DFT results

r2SCAN+U gives MnPdTeO6 (P312, trigonal) a shear modulus of 74 GPa and a Young's modulus of 190 GPa.
DFT-r2SCAN predicts that BaPdAl2O5 (Cmcm) has a magnetic moment of 0.00 μB per atom.
DFT-r2SCAN gives a (321)-oriented surface of triiron aluminide (Pm-3n, cubic) a surface energy of 2.17 J/m².
DFT-HSE06 predicts that Sr2N3H (Cc) has a mean altermagnetic splitting in HSE06 of 0.025 eV.